Formula  Symmetry  Functional  Calculated band-gap energy [eV]
ordered In1.5Ga0.5Te5  Cm  HSE06+D3(BJ)  1.3